In experiments on unstrained In2O3 (Ia-3), the electron mass is 0.3 m_e (density-of-states). Within DFT (PBEsol), Rh2O3(II)-type In2O3 (uniaxial strain ∥ [001]: -2.4%) is found to have an effective mass of electrons of 0.14 mₑ.

B6N5P (space group Cm, #8) (+2% (010) biaxial strain, out-of-plane dimension fixed) was studied in GFN1-xTB (tight binding) (remark: doubtful), where its hole eff. mass (directional harmonic avg.) equals 0.587 mₑ.

Within r2SCAN meta-GGA, ordered Zr0.8Hf0.2N (space group R-3m, #166) is found to have a mass density of 8.520 g/cm^3, an average nearest-neighbor distance of 2.273 Å, a lattice parameter along the a axis of 3.232 Å, a unit cell dimension c of 39.64 Å and an avg. NN distance at the Hf site (6 neighbors) of 2.246 Å.

Within SevenNet-0 (machine-learned potential), Cd2HfSiN4 (space group Pc, #7) is found to have a softest optical mode frequency at q = 0 (negative if unstable) of 77.47 1/cm.